We ran r2SCAN on r2SCAN+rVV10 geometries on an O atom (bonded to C, and to Si of the surface) of intact adsorbed butanal on SiO2 (amorphous, dried, strained and exposed Si, free OH: 1.4/nm²) (0.69 nm⁻² coverage) (remark: one small patch, and a learned potential made the glass; the surface is metastable, as it has a lower form; at best metastable, as a reacted form is lower; less sure, as electrons probably drifted into a level that the hole pulls down) and found that its Bader atomic charge q(O) in the core-hole final state, hole charge counted is -0.75 e and its ΔN_Bader of the adsorbate (core-hole state minus ground state, overestimates charge transfer) is 0.14.